{"compound": "Sc5CuSe6S2", "space_group": "R3m", "method": "DFT-r2SCAN", "calculated smallest valence-to-conduction band gap at the same k-point [eV]": 1.182}